Computed values

1. I2 Pb1 in #12: r²SCAN+rVV10 E_form -0.72 eV atom⁻¹ [lab value: I2 Pb1 (trigonal, P-3m1): formation enthalpy -175.5 kJ/mol (298 K)]
2. Cs1 O8 Sc1 W2 in #164: r²SCAN+rVV10 E_form -2.71 eV atom⁻¹
3. P3 Pd1 Rh1 Se1 in #7: r2SCAN E_form -0.59 eV atom⁻¹
4. Na1 S4 Y1 in #125: r2SCAN E_form -1.38 eV atom⁻¹